According to r2SCAN+rVV10, C3 Hf2 Zr2 in P-1 has a DOS within ~0.4 eV of EF of 0.315 states/eV per atom.

According to r2SCAN meta-GGA, the Ba1 Ga1 Ni1 Pd1(11-20) surface in R3m (thickness t = 8.6 Å) has a surface energy per unit area of 0.9 J/m^2.

At the r2SCAN meta-GGA level, a neutral vacancy on the O sublattice (4-fold site) in Mg1 O6 Rh1 Sr2 in I4/m (periodic cell with 30 atoms) (remark: not the ground state) shows a largest local spin magnetic moment μ_spin of 1.153 Bohr magnetons.

According to r2SCAN meta-GGA, a neutral vacancy on the Ir sublattice (next to 12 Ir) in Ir7 W1 in Fm-3m (periodic cell with 32 atoms) has a DOS within ~0.4 eV of EF of 0.733 states/eV per atom.